Within PBEsol, the band of the Si-O stretch of OH bonded to Si (mixed with the motion of the slab's own bonds; bend of OH bonded to Si; one mode per cell) at the reacting site before the step O-Hf(C5H5)(NMe2)(OH)* + H2O → O-Hf(C5H5)(OH)2* + HNMe2 (earlier: HfCp(NMe2)3 binds at O-H and loses NMe2 as HNMe2, then H2O replaces the grafted group's NMe2 with OH, releasing HNMe2) on SiO₂(101) (α-cristobalite, 4.9 single silanols/nm²) (cell area 1.6 nm²) (remark: such values missed their lab check in r2SCAN+rVV10) is found to have an ω_harm of 918 cm^-1.
The band of the Si-C stretch of CH3 bonded to Si (one mode per cell) at the reacting site after the step Ga(CH3)3(g) → Ga(CH3)2* + CH3* (at two bonded surface atoms (bare Si and bare Si)) on otherwise H-covered Si(110) (1.3 nm² cell) was studied in PBEsol (remark: the product may have lower forms), where its ω_harm equals 667 cm^-1.